* CuInP₂S₆-type CuLaP₂Se₆ monolayer, uniform polarization reversal at fixed lattice: HSE06 on r2SCAN+rVV10 geometries (remark: not checked against measurements; not at this method's own saddle) barrier to ferroelectric switching 148.58 meV per 10-atom cell